Simulation summary

DFT (r2SCAN) run on Tb (Im-3m, #229) finished: dip position in the reflection spectrum = 670 nm, reflectivity at the dip = 46 %